Simulation summary

[DFT (r2SCAN)] Si dangling bond (backed by three Si) with P in place of the Si near the interface of SiO2 on Si0.75Ge0.25(001) strained to Si, z = 0.8 Å into Si0.75Ge0.25, with z = 0 at interface 2 (remark: one site in one model; not checked against measurements): passivation reaction energy (negative if exothermic) exchanging atoms with black P and Si (Fermi level at mid-gap of Si0.75Ge0.25) = -1.27 eV